DFT results

Formula & Symmetry & Method & Energy of formation [eV/atom] \\
\hline
Sc-Ti-Rh compound Sc2TiRh3 & Cmmm, orthorhombic & PBEsol & -0.90 \\